First-principles data

compound, functional, remark, result
amorphous Ga19Te50S31, r²SCAN+rVV10, a learned potential made the glass, dens. 4.770 g cm⁻³; elastic modulus 24.5 GPa; CN_avg 2.66; average bond length 2.523 Å; formation energy -0.249 eV/atom
amorphous Si52La24Ti17Ca7 oxide, r²SCAN+rVV10, a learned potential made the glass, dens. 3.721 g cm⁻³; elastic modulus 70.0 GPa; mean cation coordination number 5.06; average bond length 2.031 Å; formation energy -3.27 eV/atom
non-crystalline Si0.18As0.27Te0.264S0.286, a learned potential, -, dens. 3.520 g cm⁻³; atomic density (N) 31.11 atoms/nm³; ⟨CN⟩ 2.661
amorphous Al54Si46 oxynitride with 49% N, r²SCAN+rVV10, a learned potential made the glass, dens. 2.941 g cm⁻³; elastic modulus 170 GPa; mean cation coordination number 4.10; average bond length 1.780 Å; formation energy -2.09 eV/atom
non-crystalline Sn0.5Ge0.3W0.2O2.2, r²SCAN+rVV10, a learned potential made the glass, dens. 5.481 g cm⁻³; elastic modulus 64.2 GPa; mean cation coordination number 5.06; average bond length 1.933 Å; formation energy -1.80 eV/atom
non-crystalline Ta0.55Bi0.31Ti0.14O2.12, r²SCAN+rVV10, a learned potential made the glass, dens. 7.657 g cm⁻³; elastic modulus 78.6 GPa; mean cation coordination number 5.71; average bond length 2.078 Å; formation energy -2.66 eV/atom
non-crystalline Hf0.5Nb0.5O2.25, r²SCAN+rVV10, a learned potential made the glass, dens. 6.602 g cm⁻³; elastic modulus 104 GPa; mean cation coordination number 6.09; average bond length 2.046 Å; formation energy -3.25 eV/atom
non-crystalline Ge0.25Sb0.45Se0.3, r²SCAN+rVV10, a learned potential made the glass, dens. 5.520 g cm⁻³; elastic modulus 32.0 GPa; CN_avg 3.05; average bond length 2.666 Å; formation energy -0.00785 eV/atom
non-crystalline Zn0.55Ge0.3Sn0.15O1.45, r²SCAN+rVV10, a learned potential made the glass, dens. 5.326 g cm⁻³; elastic modulus 92.3 GPa; mean cation coordination number 4.60; average bond length 1.952 Å; formation energy -1.67 eV/atom
a-Co0.87Y0.13, DFT-r2SCAN, a learned potential made the glass, dens. 7.890 g cm⁻³; CN_avg 12.3; average bond length 2.643 Å; formation energy 0.0476 eV/atom
amorphous P15Sb5Te45S35, r²SCAN+rVV10, a learned potential made the glass, dens. 4.330 g cm⁻³; elastic modulus 18.7 GPa; CN_avg 2.34; average bond length 2.484 Å; formation energy -0.0176 eV/atom
non-crystalline Ge0.08Sb0.35Te0.1Se0.47, r²SCAN+rVV10, a learned potential made the glass, dens. 5.221 g cm⁻³; elastic modulus 19.8 GPa; CN_avg 2.61; average bond length 2.650 Å; formation energy -0.136 eV/atom
"non-crystalline Zr–W–B (50 at.% Zr, 10 at.% W and 40 at.% B)", DFT-r2SCAN, a learned potential made the glass, dens. 7.315 g cm⁻³; average bond length 2.778 Å; formation energy -0.298 eV/atom
"non-crystalline boron silicon yttrium oxynitride (Si/(B+Si+Y) = 0.32, Y/(B+Si+Y) = 0.31, N/(N+O) = 0.5)", r²SCAN+rVV10, a learned potential made the glass, dens. 3.532 g cm⁻³; elastic modulus 110 GPa; mean cation coordination number 4.37; average bond length 1.945 Å; formation energy -2.16 eV/atom
non-crystalline Ge0.25As0.09Te0.66, a learned potential, -, dens. 5.280 g cm⁻³; atomic density (N) 29.14 atoms/nm³; ⟨CN⟩ 2.705
"non-crystalline silicon yttrium aluminum oxynitride (Y/(Si+Y+Al) = 0.3, Al/(Si+Y+Al) = 0.13, N/(N+O) = 0.2)", r²SCAN+rVV10, a learned potential made the glass, dens. 3.460 g cm⁻³; elastic modulus 108 GPa; mean cation coordination number 4.73; average bond length 1.942 Å; formation energy -2.86 eV/atom
amorphous La50Sc50 oxynitride with 5% N, r²SCAN+rVV10, a learned potential made the glass, dens. 5.251 g cm⁻³; elastic modulus 99.3 GPa; mean cation coordination number 6.04; average bond length 2.302 Å; formation energy -3.62 eV/atom
non-crystalline Al0.405Y0.36Si0.185Ti0.05O1.618, a learned potential, -, dens. 3.767 g cm⁻³; atomic density (N) 77.74 atoms/nm³; mean cation coordination number 5.167
non-crystalline La0.72Ti0.18Hf0.1O1.64, r²SCAN+rVV10, a learned potential made the glass, dens. 6.163 g cm⁻³; elastic modulus 88.0 GPa; mean cation coordination number 6.37; average bond length 2.357 Å; formation energy -3.68 eV/atom
non-crystalline Ge0.37S0.63, r²SCAN+rVV10, a learned potential made the glass, dens. 2.968 g cm⁻³; elastic modulus 22.2 GPa; CN_avg 2.71; average bond length 2.248 Å; formation energy -0.275 eV/atom
amorphous Si59Al29Sr12 oxide, a learned potential, -, dens. 2.629 g cm⁻³; atomic density (N) 69.10 atoms/nm³; mean cation coordination number 4.401
amorphous Si63Y37 oxynitride with 27% N, r²SCAN+rVV10, a learned potential made the glass, dens. 3.746 g cm⁻³; elastic modulus 117 GPa; mean cation coordination number 4.92; average bond length 2.002 Å; formation energy -2.77 eV/atom
non-crystalline Ge0.18Te0.32Se0.5, r²SCAN+rVV10, a learned potential made the glass, dens. 4.736 g cm⁻³; elastic modulus 16.4 GPa; CN_avg 2.43; average bond length 2.506 Å; formation energy -0.0584 eV/atom
"non-crystalline hafnium lutetium oxynitride (Lu/(Hf+Lu) = 0.08, N/(N+O) = 0.5)", r²SCAN+rVV10, a learned potential made the glass, dens. 10.03 g cm⁻³; elastic modulus 160 GPa; mean cation coordination number 5.85; average bond length 2.144 Å; formation energy -2.70 eV/atom